First-principles data

When Sc2Ni2Se7 (scandium nickel selenide) (No. 227) is calculated with LDA, the electronic DOS in a window of about ±0.4 eV centered on the Fermi energy is 0.426 states/eV per atom.
We ran r²SCAN on ordered LaPd2In0.5Al1.5 (No. 21) and found that its lattice constant a is 6.198 angstrom, its unit-cell parameter b is 6.523 angstrom and its unit-cell parameter c is 10.13 angstrom.
We ran PET-OMat-S (machine-learned potential) on AuSnSb2 (Cmmm) and found that its ΔH_f is -0.04 eV per atom.
When the Ni_{Fe} defect in L12-ordered Fe3Pt (1 in 24) is calculated with PBEsol, the lattice constant a is 3.671 angstrom, the average distance from the impurity site to the 12 nearest atoms is 2.566 angstrom and the change in average atomic volume is -0.160 %.
We ran r²SCAN+rVV10 on the (100) facet of Fe2PtNi intermetallic (No. 139) (7.3 Å film) (remark: doubtful: it includes the strain energy of another functional's geometry) and found that its surface energy is 2.76 J m-2.
We ran r²SCAN on the V_{W}^{0} defect (site 2 of 2) in Ta4W3Ru intermetallic (No. 47) (32-atom cell) and found that its average nearest-neighbor outward relaxation at the defect site is -0.057 angstrom and its maximum atomic displacement in the host lattice is 0.063 angstrom.
We ran r²SCAN on the Ge_{Ga} defect (site 2 of 2) in GaAl2P3 (gallium aluminum phosphide) (No. 156) (1 in 8) and found that its energy of substitution is 1.79 eV.
When Hg substituting for Ag in AgCrP2S6 (P2/c) (1 in 4) is calculated with rVV10 (remark: not the ground state), the energy of substitution is 0.52 eV.